DFT-HSE06 predicts that MgLa2P2 (P4/mbm, No. 127) has a calculated bandgap energy of 0.00 eV.
HISS predicts that Cu2SiS3 (Cmc2_1, No. 36) has a calculated bandgap energy of 2.98 eV. Measurements on Cu2SiS3 (phase not stated) find a band gap of 2.56 eV.
BEEF-vdW predicts that SrLa2Cu6 (P6/mmm, No. 191) has a calculated bandgap energy of 0.00 eV.
MVS gives the (11-20) face of Y2PtTe (R3m, No. 160) (10.3-Å-thick slab) a calculated bandgap energy of 0.00 eV.
PBEsol+DMFT predicts that the (100) face of ErMn2Ge2 (I4/mmm, No. 139) (5.8-Å-thick slab) (remark: 4f levels left out) has a calculated bandgap energy of 0.00 eV.
DFT-HSE06 predicts that CsKCa2Bi2 (P4mm, No. 99) has a calculated bandgap energy of 1.41 eV.
DFT-HSE06 predicts that the (11-20) face of Y4InSnC2 (P-6m2, No. 187) (8.9-Å-thick slab) has a calculated bandgap energy of 0.00 eV.
DFT-HSE06 predicts that the (010) face of RhCoCuAl3 (Amm2, No. 38) (6.2-Å-thick slab) has a calculated bandgap energy of 0.00 eV.
HSE12s predicts that the (100) face of Ti3Al (I4/mmm, No. 139) (7.9-Å-thick slab) has a calculated bandgap energy of 0.00 eV. Measurements on bulk Ti3Al (P63/mmc) find a band gap of 0 eV (metallic, no gap).
DFT-HSE06 predicts that the (10-11) face of ThCd2 (P6/mmm, No. 191) (10.6-Å-thick slab) has a calculated bandgap energy of 0.00 eV.
DFT-HSE06 gives the (10-10) face of Ag5Cu (P-3m1, No. 164) (12.3-Å-thick slab) a calculated bandgap energy of 0.00 eV.
HSE03+SOC predicts that the (10-10) surface of CaTaN2 (R-3m) (5.4 Å film) has a calculated bandgap energy of 0.00 eV.